Calculated properties

Task: estimate the ωB97M-V/C-PCM//B3LYP-D4 result for the aqueous cleavage of the Si-O bond of Si(C2H5)(OH)2-OSiH3 (a cluster model of a low-k film or a silane's monolayer) by F⁻ (3 further explicit waters, etchant at 1 mol/L, associative path) (remark: this method missed its lab check).
Answer: Gibbs energy barrier at 25 °C (largest rise from the reactants or any minimum reached first) 64.7 kJ/mol and log10 of the Eyring rate per bond in s⁻¹ (25 °C, 1 mol/L of etchant) 1.5

Q: What does optB88-vdW//rev-vdW-DF2 give for the reaction NH* + O* → OH* + N* on Al-terminated γ-TiAl(110) (remark: the same calculation in rev-vdW-DF2 missed its lab check)?
A: The activation barrier from the separately adsorbed reactants is 1.25 eV.